Calculated properties

LAK predicts that Mg₂SnSiN₄ [I4̄2m] (+1% uniaxial strain along [001]) has a calculated smallest direct gap of 2.624 eV.

GAM gives NaGaGeSe₄ [I4̄] (on the lattice of AgGaGeSe4) a calculated smallest direct gap of 1.847 eV.

HSE06 predicts that Mg2LaTaO6 [R-3] has a calculated smallest direct gap of 5.943 eV.

HSE06+D3 predicts that xenon [Fm3̄m] has a calculated smallest direct gap of 7.383 eV. Measurements on Xe (solid, Fm-3m) find a band gap of 9.3 eV (55 K).